Computed values

Task: estimate the r2SCAN meta-GGA result for ordered Sr1.5Ca0.5Mg (P4/mmm, tetragonal).
Answer: ΔEf -0.03 eV per atom

Task: estimate the r2SCAN+rVV10 result for InIrF6 (C2/m).
Answer: ΔEf -2.12 eV per atom

Q: What does r2SCAN meta-GGA give for YbAg2Se2 (P-3m1, trigonal)?
A: The ΔEf is -0.97 eV per atom.

Task: estimate the r2SCAN meta-GGA result for TaNiRuPt (Pmmm, orthorhombic).
Answer: ΔEf -0.51 eV per atom

Task: estimate the r2SCAN+rVV10 result for K2SnGeBr6 (R3, rhombohedral).
Answer: ΔEf -1.20 eV per atom

Q: What does r2SCAN meta-GGA give for Sc2InN (Cmcm, orthorhombic)?
A: The ΔEf is -1.29 eV per atom.

Task: estimate the r2SCAN meta-GGA result for KP2TeO8 (P-3, trigonal).
Answer: ΔEf -1.91 eV per atom

Task: estimate the r2SCAN meta-GGA result for BaAlSi4O3N5 (Cmc2_1, orthorhombic).
Answer: ΔEf -2.02 eV per atom